First-principles data

Crystal; Space group; Theory; Nearest neighbours (Tm–S) [Å]; Nearest neighbours (Nd–S) [Å]; Nearest neighbours (Tl–S) [Å]
rhombohedral Tl₄Nd₃TmS₈ (thallium neodymium thulium sulfide); R3̄m; r2SCAN+rVV10; 2.74; 2.83; 3.20